Calculated properties

- aqueous-phase hydrolysis of the Si-O linkage by H3O⁺ in the Si(OH)F2-OSiH3 cluster representing SiO2, explicit solvation by 6 further H2O, 1 mol dm⁻³ etchant, by an associative mechanism: PBE0-D3(BJ)/SMD//B3LYP-D4 (remark: this method missed its lab check; probably too high, as the hydronium must stay beside the bond) ΔG‡(25 °C, largest rise from reactants or any earlier minimum) 57.9 kJ mol⁻¹, log10 of the pseudo-first-order Eyring rate constant per bond in s⁻¹ at 25 °C and 1 mol/L etchant 2.6